Computed values

tetragonal Ag2MgSiTe4 (space group I-42m, tetragonal), -1% biaxial strain in the (100) plane by PBEsol → energy relative to the unstrained structure 0.782 meV atom⁻¹, ⟨σ∥⟩ (tension positive) -0.413 GPa
rhombohedral HgMg4S2Se3 (space group R3m, rhombohedral), +2.4% shear strain between [11-20] and [0001] by PBEsol → energy relative to the unstrained structure 0.625 meV atom⁻¹, shear stress σs 0.331 GPa
hexagonal O5SeTi6 (space group P-62m, hexagonal), -1% biaxial strain in the (10-10) plane by GFN1-xTB (tight binding) → energy relative to the unstrained structure 2.158 meV atom⁻¹, ⟨σ∥⟩ (tension positive) -3.048 GPa
hexagonal AuCaSb (space group P63mc, hexagonal), -1.2% uniaxial strain along [1-100] by PET-OMat-S (machine-learned potential) → energy relative to the unstrained structure 0.918 meV atom⁻¹, axial stress under uniaxial loading (tensile positive) -0.956 GPa
rhombohedral zinc silicon nitride (space group R3m, rhombohedral), +4.5% shear strain between [1-100] and [0001] by MACE-MPA-0 (machine-learned potential) → energy relative to the unstrained structure 4.525 meV atom⁻¹, shear stress σs 2.894 GPa
rhombohedral zinc germanium nitride (space group R-3m, rhombohedral), -1% biaxial strain in the (10-10) plane by SevenNet-l3i5 (machine-learned potential) → energy relative to the unstrained structure 2.228 meV atom⁻¹, ⟨σ∥⟩ (tension positive) -3.589 GPa
rhombohedral PbSSeSn (space group R3m, rhombohedral), -3% biaxial strain in the (0001) plane, other dimensions held by r²SCAN (remark: doubtful) → energy relative to the unstrained structure 20.08 meV atom⁻¹
monoclinic Ge5SiW3 (space group C2, monoclinic), +3.6% shear strain between [001] and [010] by PET-MAD-S 1.6 (machine-learned potential) → energy relative to the unstrained structure 7.640 meV atom⁻¹, shear stress σs 4.651 GPa
monoclinic C3GeSi3Sn (space group Cm, monoclinic), +1% biaxial strain in the (010) plane by PBEsol → energy relative to the unstrained structure 2.706 meV atom⁻¹, ⟨σ∥⟩ (tension positive) 3.218 GPa
laitakarite (Bi4Se3) (space group R-3m), -1.5% uniaxial strain along [1-100] by rVV10 → energy relative to the unstrained structure 0.790 meV atom⁻¹, axial stress under uniaxial loading (tensile positive) -0.536 GPa
GeSi3 (space group P-4m2), +2.4% uniaxial strain along [100], other dimensions held by PET-MAD-S 1.6 (machine-learned potential) → energy relative to the unstrained structure 5.506 meV atom⁻¹, axial stress under uniaxial loading (tensile positive) 3.534 GPa
cubic magnesium peroxide (space group Pa-3, cubic), -1% biaxial strain in the (001) plane by r²SCAN → energy relative to the unstrained structure 1.816 meV atom⁻¹, ⟨σ∥⟩ (tension positive) -3.146 GPa
monoclinic As2CdP2Sn2Zn (space group C2, monoclinic), +1% uniaxial strain along [001] by r²SCAN → energy relative to the unstrained structure 0.449 meV atom⁻¹, axial stress under uniaxial loading (tensile positive) 0.579 GPa
monoclinic magnesium tungsten oxide, +1.6% biaxial strain in the (001) plane by r2SCAN+rVV10 → energy relative to the unstrained structure 4.522 meV atom⁻¹, ⟨σ∥⟩ (tension positive) 4.059 GPa
tetragonal Be4CdTe5 (space group I-4m2, tetragonal), +1.6% uniaxial strain along [001] by r²SCAN → energy relative to the unstrained structure 1.365 meV atom⁻¹, axial stress under uniaxial loading (tensile positive) 1.111 GPa
monoclinic CaPZn (space group C2/m, monoclinic), +3% uniaxial strain along [010], other dimensions held by r²SCAN → energy relative to the unstrained structure 6.156 meV atom⁻¹, axial stress under uniaxial loading (tensile positive) 2.986 GPa
SiSn (space group Pmma), +1.2% biaxial strain in the (001) plane by PBEsol → energy relative to the unstrained structure 2.026 meV atom⁻¹, ⟨σ∥⟩ (tension positive) 0.960 GPa
orthorhombic GaInN4Sc2 (space group Cmmm, orthorhombic), +2.4% biaxial strain in the (100) plane by PBEsol → energy relative to the unstrained structure 16.33 meV atom⁻¹, ⟨σ∥⟩ (tension positive) 9.800 GPa
zinc blende cadmium sulphide (space group F-43m, cubic), +2% uniaxial strain along [001] by r2SCAN+D3(BJ) → energy relative to the unstrained structure 0.746 meV atom⁻¹, axial stress under uniaxial loading (tensile positive) 0.540 GPa
hexagonal barium bromide, -1.5% uniaxial strain along [1-100] by PET-OMat-S+D3(BJ) (machine-learned potential) → energy relative to the unstrained structure 0.741 meV atom⁻¹, axial stress under uniaxial loading (tensile positive) -0.460 GPa
KAg3ZrSe4 (space group P-43m), +1.6% uniaxial strain along [110], other dimensions held by r²SCAN → energy relative to the unstrained structure 0.838 meV atom⁻¹, axial stress under uniaxial loading (tensile positive) 0.559 GPa
chalcopyrite silver gallium telluride, -1.5% uniaxial strain along [110] by r²SCAN → energy relative to the unstrained structure 1.094 meV atom⁻¹, axial stress under uniaxial loading (tensile positive) -0.760 GPa
tetragonal CdLiPTe4 (space group I-4, tetragonal), -1.6% uniaxial strain along [110] by r²SCAN → energy relative to the unstrained structure 0.438 meV atom⁻¹, axial stress under uniaxial loading (tensile positive) -0.255 GPa
monoclinic Cu4S3Se3Zr2 (space group Cm, monoclinic), -4.5% biaxial strain in the (001) plane, other dimensions held by r²SCAN → energy relative to the unstrained structure 43.22 meV atom⁻¹, ⟨σ∥⟩ (tension positive) -8.396 GPa